DFT results

With r²SCAN, we obtain for Be1 Ca1 N3 Nb1 (P2₁/m) a r²SCAN energy gap without spin-orbit interaction of 1.15 eV.